First-principles data

According to r2SCAN+U shifted to the HSE06 gap, AgFeF5 in C2/c has a refractive index at long wavelengths of 1.75, an electronic permittivity of 3.05, a refractive index at 589 nm of 1.86, a birefringence at long wavelengths of 0.290, a birefringence at 589 nm of 0.395 and a Abbe number of 6.2.

According to r2SCAN+rVV10 shifted to the HSE06 gap, TlNa₆Cl₈ in Fm3̄m has a refractive index at long wavelengths of 2.00, an electronic permittivity of 3.99, a refractive index at 589 nm of 1.71, an onset of direct absorption at 1 per μm of 1.02 eV, a theoretical onset above band gap of 0.32 eV and an onset of direct absorption at 10 per μm of 1.02 eV.

At the r2SCAN+U shifted to the HSE06 gap level, AlMn₂Ba₂F₁₁ in P3₂ shows a refractive index at long wavelengths of 1.50, an electronic permittivity of 2.26, a refractive index at 589 nm of 1.51, a birefringence at long wavelengths of 0.003, a birefringence at 589 nm of 0.003 and a Abbe number of 87.

At the r2SCAN shifted to the HSE06 gap level, AlH₃ in Pnnm shows a refractive index at long wavelengths of 1.88, an electronic permittivity of 3.54, a refractive index at 589 nm of 1.93, a birefringence at long wavelengths of 0.051, a birefringence at 589 nm of 0.057 and a Abbe number of 25.

At the r2SCAN+rVV10 shifted to the HSE06 gap level, C12H10N4O3 in P-1 shows a refractive index at long wavelengths of 1.87, an electronic permittivity of 3.49, a refractive index at 589 nm of 1.96, a birefringence at long wavelengths of 0.521, a birefringence at 589 nm of 0.611 and a Abbe number of 9.8.

At the r2SCAN+rVV10 shifted to the HSE06 gap level, AmKAsS₄ in P2₁/m shows a refractive index at long wavelengths of 2.75, an electronic permittivity of 7.57, a refractive index at 589 nm of 1.92, a birefringence at long wavelengths of 0.567, a birefringence at 589 nm of 0.556 and an onset of direct absorption at 1 per μm of 0.98 eV.

At the r2SCAN+rVV10 shifted to the HSE06 gap level, Cd₂CaCs₃Br₉ in P3̄m1 shows a refractive index at long wavelengths of 1.84, an electronic permittivity of 3.40, a refractive index at 589 nm of 1.89, a birefringence at long wavelengths of 0.003, a birefringence at 589 nm of 0.005 and a Abbe number of 23.

At the r2SCAN shifted to the HSE06 gap level, Mg₂CaTeO₆ in R3 shows a refractive index at long wavelengths of 1.78, an electronic permittivity of 3.18, a refractive index at 589 nm of 1.81, a birefringence at long wavelengths of 0.018, a birefringence at 589 nm of 0.019 and a Abbe number of 48.

According to r2SCAN shifted to the HSE06 gap + SOC, Tl₄KI₅ in Immm has a refractive index at long wavelengths of 2.32, an electronic permittivity of 5.38, a refractive index at 589 nm of 2.55, a birefringence at long wavelengths of 0.033, a birefringence at 589 nm of 0.067 and an onset of direct absorption at 1 per μm of 2.52 eV.

At the r2SCAN+rVV10 shifted to the HSE06 gap level, La₂GeI₂ in P3̄m1 shows a refractive index at long wavelengths of 3.32, an electronic permittivity of 11.0, a refractive index at 589 nm of 2.70, a birefringence at long wavelengths of 0.705, a birefringence at 589 nm of 0.494 and an onset of direct absorption at 1 per μm of 0.74 eV.

At the r2SCAN+rVV10 shifted to the HSE06 gap level, C₂H₆ClN₅O₄ in P1̄ shows a refractive index at long wavelengths of 1.65, an electronic permittivity of 2.73, a refractive index at 589 nm of 1.67, a birefringence at long wavelengths of 0.233, a birefringence at 589 nm of 0.248 and a Abbe number of 47.

At the r2SCAN+rVV10 shifted to the HSE06 gap level, CdAgK₂Cl₅ in Cmc2₁ shows a refractive index at long wavelengths of 1.76, an electronic permittivity of 3.08, a refractive index at 589 nm of 1.79, a birefringence at long wavelengths of 0.019, a birefringence at 589 nm of 0.023 and a Abbe number of 36.